DFT results

PBEsol gives a neutral zirconium vacancy defect (4-fold site) in triclinic Zr3Ge (No. 1) (supercell size: 32 atoms, chemical potential limit: Zr-rich) a formation energy of 3.03 eV.
r2SCAN predicts that the (010) surface of PtSbSe (Pmn21) (10.3 Å film) has a mean nearest-neighbour (NN) spacing of 2.531 Å, a film thickness measured between the outermost atomic centers of 9.768 Å and a shortest interatomic distance of 2.412 Å.
r2SCAN predicts that a rhombohedral Al4Pt2Co(10-11) slab (No. 166) (10.7 Å thick film) has an electronic density of states near the Fermi level (within about 0.2 eV) of 0.198 states/eV per atom.
PBEsol predicts that monoclinic CdZn5Hg4S6Te4 (No. 8) has a calculated band gap of 0.00 eV.
PBEsol predicts that tin at the germanium position in tetragonal AlCoGe (No. 129) (1 in every 8 substituted) has a substitutional energy of 0.61 eV.
SevenNet-0 (machine-learned potential) predicts that a neutral boron interstitial defect in tetragonal InZnAu14 (No. 123) (32-site supercell, all Δμ = 0 relative to the elemental phases) has a formation energy of 0.95 eV.
r²SCAN+rVV10 gives W3ReSSe7 (Pm) a formation energy of -0.53 eV/atom.
LDA gives trigonal Al2MoTi3 (No. 164) (remark: doubtful: it includes the strain energy of another functional's geometry) a formation energy of -0.40 eV/atom.
PBEsol gives a monoclinic Bi2AgSe3Cl(0 1 0) slab (No. 11) (6.1 Å thick film) a calculated minimum direct band gap of 1.305 eV.
PET-OMAD-S (machine-learned potential) predicts that Nb2WSi4Ge2 (C2) has a B_0 of 172 GPa.
rev-vdW-DF2 gives Ga substituting for Al in Ti7Al (Fm-3m) (1 in 4) an electronic density of states near the Fermi level (within about 0.4 eV) of 1.525 states/eV per atom.
rMS-RPBEl predicts that a 2D sheet of TiCl2 (titanium(II) chloride) has an E_vac − E_CBM of 3.06 eV.